Computed values

crystal & space group & system & functional & electronic DOS in a window of about ±0.4 eV centered on the Fermi energy [states/eV per atom] \\
\hline
RuO2 & P42/mnm & neutral C interstitial, 24-atom cell & DFT (LDA) & 0.560 \\